Simulation summary

formula & symmetry & case & functional & remark & result \\
\hline
cubic Cu & No. 225 & compressive loading in the [110] direction, uniaxial stress state & PBEsol & past the first instability in r2SCAN & true compressive stress at 20% compression 140.6 GPa; true compressive stress at 22% compression 176.7 GPa; true compressive stress at 24% compression 220.7 GPa; true compressive stress at 26% compression 272.9 GPa; true compressive stress at 28% compression 334.9 GPa; true compressive stress at 30% compression 408.4 GPa \\
cubic Ge & No. 227 & compressive loading in the [100] direction, uniaxial stress state & RPBE & - & true compressive stress at 12% compression 7.42 GPa; true compressive stress at 14% compression 7.83 GPa; true compressive stress at 16% compression 7.90 GPa; true compressive stress at 18% compression 7.85 GPa; true compressive stress at 20% compression 7.58 GPa \\
InP & F-43m & in compression along [111], other stresses relaxed & RPBE & - & true compressive stress at 12% compression 11.1 GPa; true compressive stress at 14% compression 12.5 GPa; true compressive stress at 16% compression 13.7 GPa; true compressive stress at 18% compression 14.7 GPa; true compressive stress at 20% compression 15.6 GPa; true compressive stress at 22% compression 16.0 GPa \\
NiAl & Pm-3m & in compression along [100], other stresses relaxed & RPBE & past the first instability in r2SCAN & true compressive stress at 12% compression 23.8 GPa; true compressive stress at 14% compression 32.7 GPa; true compressive stress at 16% compression 44.0 GPa; true compressive stress at 18% compression 57.7 GPa; true compressive stress at 20% compression 73.9 GPa; true compressive stress at 22% compression 92.3 GPa \\
hexagonal GaN & No. 186 & hexagonal wurtzite, compressive loading parallel to [2$\bar{1}$$\bar{1}$0], cell otherwise free to deform & PBEsol & past the first instability in r2SCAN & true compressive stress at 27% compression 135.6 GPa; true compressive stress at 28% compression 112.2 GPa \\
NiSi & Pnma & MnP-type structure, axes b < a < c, in compression along [010], other stresses relaxed & RPBE & not well converged with the k-mesh, so an early peak may not be real & true compressive stress at 10% compression 3.16 GPa; true compressive stress at 11% compression 3.34 GPa; true compressive stress at 11.5% compression 3.45 GPa; true compressive stress at 12% compression 3.54 GPa; true compressive stress at 14% compression 4.82 GPa; true compressive stress at 16% compression 6.80 GPa \\
rhombohedral Al$_{2}$O$_{3}$ & No. 167 & corundum crystal structure, unconfined compression parallel to [0001], other σ$_{ij}$ = 0 & PBEsol & past the first instability in r2SCAN & true compressive stress at 24% compression 106.0 GPa; true compressive stress at 26% compression 117.8 GPa; true compressive stress at 28% compression 129.5 GPa; true compressive stress at 30% compression 143.7 GPa \\
hexagonal AlN & No. 186 & hexagonal wurtzite, compressive loading parallel to [10$\bar{1}$0], cell otherwise free to deform & r²SCAN & - & true compressive stress at 12% compression 34.3 GPa; true compressive stress at 14% compression 35.3 GPa; true compressive stress at 15% compression 35.0 GPa; true compressive stress at 16% compression 32.4 GPa \\
rhombohedral LiTaO$_{3}$ & No. 161 & LiNbO$_{3}$ prototype, [2$\bar{1}$$\bar{1}$0] compression, all other stresses zero & RPBE & - & true compressive stress at 0.8% compression 1.42 GPa; true compressive stress at 2% compression 3.64 GPa; true compressive stress at 4% compression 7.39 GPa; true compressive stress at 6% compression 11.0 GPa; true compressive stress at 8% compression 14.4 GPa; true compressive stress at 10% compression 17.6 GPa \\
cubic C & No. 227 & compressive loading in the [110] direction, uniaxial stress state & PBEsol & - & true compressive stress at 12% compression 199.6 GPa; true compressive stress at 14% compression 247.0 GPa; true compressive stress at 16% compression 299.6 GPa; true compressive stress at 18% compression 355.7 GPa; true compressive stress at 20% compression 408.7 GPa; true compressive stress at 22% compression 438.8 GPa \\
tetragonal WSi$_{2}$ & No. 139 & C11b-type structure, compressive loading in the [110] direction, uniaxial stress state & PBEsol & - & true compressive stress at 12% compression 74.0 GPa; true compressive stress at 14% compression 86.1 GPa \\
hexagonal TaN & No. 187 & WC prototype, [10$\bar{1}$0] compression, all other stresses zero & RPBE & - & true compressive stress at 0.8% compression 4.36 GPa; true compressive stress at 2% compression 11.3 GPa; true compressive stress at 4% compression 24.1 GPa; true compressive stress at 6% compression 37.6 GPa; true compressive stress at 8% compression 51.8 GPa; true compressive stress at 10% compression 65.8 GPa \\